Computed values

compound, symmetry, case, theory, surface energy σ [J m-2]
Cs2HfO3, Cmcm, (100) surface, r2SCAN+rVV10, 0.28